First-principles data

Within optB88-vdW, Ba3 Ge4 in Immm, orthorhombic (remark: doubtful: it includes the strain energy of another functional's geometry) is found to have an energy of formation of -0.6 eV/atom.